1. chlorinated (-111) surface of monoclinic HfO$_{2}$ with terminal and bridging Cl coverages of 2.3 and 6.9 nm⁻², respectively, reaction Mo(PhEt)2 → Mo(PhEt)* + PhEt (Mo(PhEt)2 = bis(ethylbenzene)molybdenum), supercell area of 1.31 nm²: rev-vdW-DF2//r2SCAN+rVV10 (remark: r2SCAN+rVV10 missed its lab check on barriers; a lower path may exist; a spin crossing wasn't calculated; an electron probably moves on adsorption; includes the strain of a crowded layer; the saddle may be that of another motion) reaction barrier from the adsorbed state 1.77 eV